DFT results

According to r²SCAN+rVV10, ZrBr (space group R-3m, No. 166) has an E_form of -1.18 eV atom⁻¹. At the r²SCAN level, a random alloy of Nb1.5Cr0.5AlC (space group P63/mmc) shows an E_form of -0.43 eV atom⁻¹. At the r²SCAN level, Ba₂Cu₂CrF₁₂ (space group P-1, No. 2) shows an E_form of -3.01 eV atom⁻¹. According to r²SCAN+rVV10, a random mixed crystal of Nb₀.₇₅Mo₀.₂₅Se₂ (space group R3m, No. 160) has an E_form of -0.93 eV atom⁻¹. According to r²SCAN+rVV10, a random alloy of Pb0.938Fe0.062S (space group Fm-3m) has an E_form of -0.63 eV atom⁻¹. According to r²SCAN+rVV10, Ga₂Te₅ (space group I4/m, No. 87) has an E_form of -0.29 eV atom⁻¹. According to r²SCAN+U, a random alloy of Sr0.125Ca0.875V3O7 (space group Pnma) has an E_form of -2.72 eV atom⁻¹. According to r²SCAN, Cu₂In₂SiS₆ (space group Cc, No. 9) has an E_form of -0.63 eV atom⁻¹. According to r²SCAN, a random alloy of ZrTaSi (space group I4/mcm) has an E_form of -0.69 eV atom⁻¹. According to r²SCAN+rVV10, ScHBrCl (space group P6₃mc, No. 186) has an E_form of -1.71 eV atom⁻¹. According to r²SCAN, SrFeTeO₆ (space group C2, No. 5) has an E_form of -1.80 eV atom⁻¹. According to r²SCAN, a random alloy of Sc3.75Zr1.25Sn3 (space group P63/mcm) has an E_form of -0.71 eV atom⁻¹. According to r²SCAN+rVV10, a random mixed crystal of SiSe₁.₇₇₈S₀.₂₂₂ (space group Ibam, No. 72) has an E_form of -0.52 eV atom⁻¹. At the r²SCAN level, a random alloy of Ga1.25Al0.75Se3 (space group Cc) shows an E_form of -0.81 eV atom⁻¹. According to r²SCAN, a random mixed crystal of P₀.₁Cu₁.₉O (space group Pn-3m, No. 224) (remark: The cell didn't keep the structure that is given, since its atoms moved up to 1.1 Å from their sites, so its values are those of a distorted form) has an E_form of -0.45 eV atom⁻¹. According to r²SCAN, BaZn(BO₃)F (space group P-6, No. 174) has an E_form of -2.81 eV atom⁻¹.